Task: estimate the r²SCAN+rVV10 result for HfCl4 adsorbed on α-quartz SiO2(10-10) with 7.6 vicinal silanols per nm² (associative (non-dissociative) adsorption at 0.76 nm⁻²).
Answer: shortest bond length between an Hf atom of the adsorbate and an O atom of the surface 2.29 Å, minimum H-bond length, surface O-H···Cl (H···acceptor distance) 2.14 Å and largest Hf-Cl bond length change upon adsorption 0.086 Å